First-principles data

PBEsol gives In₂AlSb₃ (I4̄m2) a bulk elastic modulus of 46 GPa.
PBEsol gives Ca₂PdPtH₈ (C2/m) a bulk elastic modulus of 48 GPa.